We ran PET-OMat-S (machine-learned potential) on Mg substituting for Zn (next to 7 Cu, 1 Pt and 6 Zn) in PtCu2Zn3 (P-3m1) (1 in 18) and found that its substitution energy E_sub is -0.20 eV.

When Sn substituting for Nb in TiTa4NbC6 (Pmm2) (1 in 4) is calculated with SevenNet-0 (machine-learned potential), the substitution energy E_sub is 4.49 eV.

We ran PET-OMAD-S (machine-learned potential) on a substitutional Zn impurity at the Ga site in MgZrGa₂ (P4/mmm) (1-in-16 replacement) and found that its substitution energy E_sub is 0.25 eV.

We ran DFT-PBEsol on Au substituting for Pt (next to 6 Fe, 6 Mn, 1 Pd and 1 Pt) in Mn3Fe6Pt2Pd (Pmm2) (1 in 4) and found that its substitution energy E_sub is 0.87 eV.

When a substitutional Cl impurity at the O site (site 2 of 4) in α-Cu₃V₂O₈ (1-in-16 replacement) is calculated with DFT-PBEsol, the substitution energy E_sub is 1.52 eV.

We ran DFT-r2SCAN on N substituting for C in HfZrCS (P-6m2) (1 in 8) and found that its substitution energy E_sub is -0.98 eV.

We ran DFT-PBEsol on a substitutional Al impurity at the Si site in Cu₂SiSSe₂ (Cmc2₁) (1-in-6 replacement) and found that its substitution energy E_sub is -1.05 eV.

We ran DFT-PBEsol on Re substituting for Ni in L10 NiFe (P4/mmm) (1 in 16) (remark: doubtful) and found that its substitution energy E_sub is 0.66 eV.

When a substitutional Na impurity at the Li site in LiBaSb (P6₃/mmc) (1-in-8 replacement) is calculated with MS1, the substitution energy E_sub is 0.55 eV.

When a substitutional Al impurity at the Sb site in SnSb₃ (R3̄m) (1-in-24 replacement) is calculated with DFT-HSE06, the substitution energy E_sub is 0.64 eV.

We ran DFT-HSE06 on a substitutional Bi impurity at the Sb site in ordered Cs₀.₅Rb₀.₅CdSb (P3̄m1) (1-in-8 replacement) (remark: doubtful: it includes the strain energy of another functional's geometry) and found that its substitution energy E_sub is 0.30 eV.

We ran MACE-MPA-0 (machine-learned potential) on Nb substituting for Sn in rock-salt SnTe (Fm-3m) (1 in 16) and found that its substitution energy E_sub is 1.15 eV.